1. WMo8 (I4/mmm), (101) surface, 8.9 Å film: hybrid DFT (HSE06) (remark: doubtful: it includes the strain energy of another functional's geometry) surface formation energy 3.7 J/m^2
2. Al2Se3 (Imm2), (110) surface, 18.1 Å film: BLYP (remark: doubtful: it includes the strain energy of another functional's geometry) surface formation energy 0.3 J/m^2
3. La<sub>5</sub>P<sub>4</sub>S (I4/mmm), (001) surface, 14.9 Å film: DFT (r2SCAN) surface formation energy 0.7 J/m^2
4. CdHg<sub>2</sub>Se<sub>2</sub>Te (Cmc2<sub>1</sub>), (100) surface, 13.2 Å film: DFT (LDA) (remark: doubtful: it includes the strain energy of another functional's geometry) surface formation energy 0.2 J/m^2
5. IrCo4Al5 (P4/mmm), (110) surface, 6.1 Å film: MACE-MPA-0 (machine-learned potential) surface formation energy 2.1 J/m^2
6. HgSn<sub>3</sub>SbP (P2<sub>1</sub>/m), (010) surface, 7.9 Å film: GAM (remark: doubtful: it includes the strain energy of another functional's geometry) surface formation energy 0.1 J/m^2
7. ZrTi<sub>3</sub>N<sub>2</sub> (Amm2), (010) surface, 13.9 Å film: hybrid DFT (HSE06) (remark: doubtful: it includes the strain energy of another functional's geometry) surface formation energy 2.2 J/m^2
8. CoPt2Cu (R-3m), (11-20) surface, 13.4 Å film: EAM (force field) surface formation energy 2.6 J/m^2
9. MgYPd4Sn2 (R-3m), (11-20) surface, 11.5 Å film: PET-OMAD-S (machine-learned potential) surface formation energy 1.0 J/m^2
10. AuCu3-type YPd<sub>3</sub>, (111) surface, 7.0 Å film: MEAM (force field) surface formation energy 2.5 J/m^2
11. MgPbSe<sub>2</sub> (R3m), (11-20) surface, 6.0 Å film: DFT (PBEsol) surface formation energy 0.5 J/m^2
12. LaScPd<sub>2</sub> (P4/mmm), (110) surface, 4.8 Å film: DFT (r2SCAN) surface formation energy 0.9 J/m^2